DFT results

- Pd7Ta (space group I4/mmm): GFN1-xTB (tight binding) lowest optical phonon at the zone centre (negative if imaginary) 76.57 cm⁻¹
- CoReAs2 (space group P63/mmc): PBEsol lowest optical phonon at the zone centre (negative if imaginary) 84.84 cm⁻¹
- Cu5Ag2Al (space group C2/m): EAM (force field) lowest optical phonon at the zone centre (negative if imaginary) 65.00 cm⁻¹
- ordered Ti0.75Zr0.25O2 (space group P-42m): r2SCAN lowest optical phonon at the zone centre (negative if imaginary) -173.5 cm⁻¹, mean electronic relative permittivity 6.492, long-wavelength refractive index (mean over directions) 2.548, birefringence (extraordinary less ordinary index) -0.321